Computed values

| Formula | Symmetry | Case | Theory | Result |
|---|---|---|---|---|
| CuSnAs2 | I-42d | - | MACE-MPA-0 (machine-learned potential) | G_VRH 20.22 GPa; modulus of elasticity (Hill average) 54.55 GPa; elastic tensor component C11 77.18 GPa; elastic tensor component C12 51.04 GPa; elastic tensor component C13 51.42 GPa; elastic tensor component C33 78.58 GPa |
| ordered In0.5Al1.5O3 | R3 | neutral missing aluminum atom (site 2 of 3), 40 atoms per supercell | r2SCAN | total spin moment per cell 3 Bohr magnetons; largest on-site spin moment 0.377 Bohr magnetons |
| NaLiMgMn3O8 | R3m | - | PET-OMat-S (machine-learned potential) | bulk modulus B_0 95 GPa |
| TiCoPt2Al2 | Amm2 | tungsten substituting for titanium, 1/6 substitution | r2SCAN | DOS near E_F (about ±0.4 eV) 0.522 states/eV per atom; spin polarization P close to the Fermi level 10.88 %; total spin moment per cell 7.778 Bohr magnetons; largest on-site spin moment 1.327 Bohr magnetons |